First-principles data

An atomically thin sheet of monoclinic BiSb3Se2Te4 (space group Cm, #8) (2 layers thick) was studied in PET-MAD-S 1.6+D3(BJ) (machine-learned potential), where its cleavage energy equals 0.3 J/m². Within DFT-PBEsol, an atomically thin sheet of orthorhombic SnGeSeTe (space group Pmc2_1, #26) (3 layers thick) (remark: doubtful) is found to have an ionization potential of 4.3 eV. Within DFT-PBEsol, GaAlNP (space group Pmc21) is found to have a transverse speed of sound in a polycrystal of 4.128 km/s and an elastic Debye temperature of 554.8 K. Within DFT-r2SCAN, orthorhombic magnesium zinc selenide MgZn2Se3 (space group Imm2, #44) is found to have an energy of formation of -1.0 eV per atom. orthorhombic TiCuAl4 intermetallic (space group Amm2, #38) was studied in EAM (force field), where its lowest optical phonon at the zone centre (negative if imaginary) equals 133.4 cm⁻¹. Within DFT-r2SCAN, cubic silver oxide is found to have a lattice constant a of 4.754 Å, a density of 7.164 g/cm³, a mean distance to the nearest neighbour of 2.058 Å and a shortest distance between two atoms of 2.058 Å. As measured, Ag2O (Pn-3m) has a = 4.73 Å (cuprite type) and a density of 7.143 g/cm³ (cubic, 289.8 K). Within HSE06@PBE, N substituting for O (site 1 of 4) in HfSi3O8 (space group C2) (1 in 16) is found to have a calculated widest gap near the Fermi level of 3.106 eV, a calculated gap between filled and empty levels of 2.534 eV, a net spin moment of the cell of 1 μB and a largest spin moment on one atom of 0.273 μB. Within r²SCAN+D4, an atomically thin sheet of rhombohedral indium sulfide (space group R-3m, #166) (2 layers thick) is found to have an electron affinity of 5.8 eV.